DFT results

- InSn–amorphous HfO2 interface: r²SCAN with HSE06 band edges (remark: a learned potential made the glass; doubtful) hole barrier height 3.849 eV
- film of Cu3Au(111) on MoO2(100): r²SCAN+rVV10 ideal work of separation 1.22 J/m², adhesion work (no more than twice the surface energy of the metal) 1.22 J/m², Young–Dupré contact angle 104 deg, interlayer distance at the interface 1.96 Å
- Ga2AsP(100) (P-4m2) [zincblende (110)]/PrOI(001) (P4/nmm): r²SCAN+rVV10 with HSE06 band edges (remark: 4f levels left out) VBO (Ga2AsP relative to PrOI) 1.43 eV, CBO (Ga2AsP relative to PrOI) -1.13 eV
- Hg-doped Ta at 450 K: r²SCAN free energy of solute segregation to grain boundaries -0.387 eV, strongest segregation energy -0.313 eV, volume change per solute atom 1.089 Å³
- interface of GaSb with Hg0.3125Zn0.6875Se0.5Te0.5, pseudomorphic on GaSb(110): HSE06 + spin-orbit coupling VBO (GaSb relative to Hg0.3125Zn0.6875Se0.5Te0.5) 0.757 eV, theoretical band gap of GaSb 0.593 eV, theoretical band gap of Hg0.3125Zn0.6875Se0.5Te0.5 0.952 eV
- amorphous La0.6Al0.4O1.5 on GaN: r²SCAN with hybrid band edges (remark: a learned potential made the glass; this method failed a lab check: barrier for electrons) CBO (La0.6Al0.4O1.5 relative to GaN) 1.794 eV
- amorphous Sc0.5Si0.5O1.07N0.46 on 4H-SiC: r²SCAN with hybrid band edges (remark: a learned potential made the glass; this method failed a lab check: barrier for electrons) CBO (Sc0.5Si0.5O1.07N0.46 relative to 4H-SiC) 1.366 eV
- LaSF(001) (P4/nmm)/In6S7(101) (P2_1/m): r²SCAN+rVV10 ideal work of separation 0.50 J/m², minimum atom–atom distance between film and substrate 2.71 Å, interface dipole Δ -0.33 eV
- BeTe(110) covered by AuAl2: r²SCAN interfacial energy 1.11 J/m²
- film of amorphous Ti0.8Tm0.2O1.9 on 4H-SiC: dielectric-dependent PBE0 (remark: a learned potential made the glass; 4f levels left out) theoretical Eg (insulator) 4.822 eV
- Fm-3m ZrN(100) on Pmc21 AlInN2(010) [wurtzite (10-10)]: r²SCAN+rVV10 with HSE06 band edges (remark: this method failed a lab check: a barrier's change between two metals on one substrate) electron barrier height 0.60 eV, hole barrier height 1.92 eV
- CaGeN2(110) (I-42d)/PbTe(111) (Fm-3m): r²SCAN+rVV10 with HSE06 band edges VBO (CaGeN2 relative to PbTe) -1.23 eV
- Pm-3m Ni3Si(100) on I4mm BaSrTi2O6(110) [perovskite (100)]: r²SCAN+rVV10 (remark: this method failed a lab check: work of separation) ideal work of separation 2.39 J/m²
- HfB2 on GaN(000-1): r²SCAN with HSE06 band edges (remark: this method failed its lab check) electron barrier height 2.69 eV, hole barrier height 0.47 eV
- BaI2(100) (Pnma)/TiO2(112) (I4_1/amd): r²SCAN+rVV10 with HSE06 band edges VBO (BaI2 relative to TiO2) 2.01 eV, CBO (BaI2 relative to TiO2) 2.32 eV
- film of amorphous Ga0.9Si0.1O1.55 on 1L-MoS2: dielectric-dependent PBE0 (remark: a learned potential made the glass; this method failed its lab check) theoretical Eg (insulator) 5.164 eV